Calculated properties

Calculations on a threefold-coordinated As with a dangling bond (bonded to one Al, one Ga and one In) near the interface of Al2O3 on As-terminated (001) In0.5Ga0.5As (1.1 Å into the In0.5Ga0.5As from interface 1, the upper As-terminated (001) face of In0.5Ga0.5As against Al2O3) with hybrid DFT (HSE06) (remark: one site in one model; one charge is only metastable; this method failed its lab check on Si and SiC; includes rebonding) yield a vertical level above valence band of In0.5Ga0.5As (charge +1 to 0) of 1.05 eV, a relaxation energy after the vertical transition (charge +1 to 0) of 0.49 eV, a vertical level above valence band of In0.5Ga0.5As (charge 0 to +1) of -0.05 eV, a relaxation energy after the vertical transition (charge 0 to +1) of 0.61 eV and a mass-weighted displacement ΔQ between the charge states (+1/0) of 5.5 amu^½ Å.